Computed values

Calculations on HgCd2MgTe4 (P3m1, trigonal) with r²SCAN yield an electron band mass of 0.08 m_0.